Calculated properties

(101) surface of α-cristobalite SiO₂ with 4.9 Q³ silanols/nm², band of the Si-O stretch of OH bonded to Hf and Si (one mode per cell) at the reacting site after the step O-HfBr3* + H → O-HfBr2* + HBr (earlier: HfBr4 binds at O-H and loses Br as HBr), 1.6 nm² cell | DFT-PBEsol (remark: not checked against measurements; the product may have lower forms; less sure, as it couples to atoms that were held) | IR band intensity per simulation cell (electric field along the surface normal): 38 km/mol